DFT results

- LaRh$_{2}$B$_{2}$C (I4/mmm), (101) facet: DFT (r2SCAN) work function φ 2.70 eV
- YRe$_{2}$ (Fd$\bar{3}$m), (111) facet: DFT (PBE) work function φ 2.64 eV
- Rb$_{2}$Pd$_{2}$Pt (R$\bar{3}$m), (0001) facet: DFT (r2SCAN) work function φ 2.11 eV
- CuHg$_{3}$Te$_{4}$ (P$\bar{4}$3m), (100) facet: DFT (PBE) work function φ 5.01 eV
- BaAc$_{3}$ (Pm$\bar{3}$m), (110) facet: DFT (PBE) work function φ 2.80 eV
- SrSnP (P4/nmm), (001) facet: r2SCAN+rVV10 work function φ 3.09 eV
- LaNi$_{2}$P$_{2}$ (I4/mmm), (001) facet, NM calculation: DFT (PBE) work function φ 2.08 eV
- ThNi2 (P6/mmm), (11-20) surface, no spin: DFT (PBE) work function φ 3.76 eV
- La$_{2}$P (Fm$\bar{3}$m), (110) facet: r2SCAN+rVV10 work function φ 2.84 eV
- Y2Co (I4/mcm), (100) surface, no spin: DFT (PBE) work function φ 2.72 eV
- LuOs2As2 (I4/mmm), (103) surface: r2SCAN+rVV10 work function φ 4.45 eV
- Y$_{2}$PdCu (Fm$\bar{3}$m), (110) facet: DFT (PBE) work function φ 3.21 eV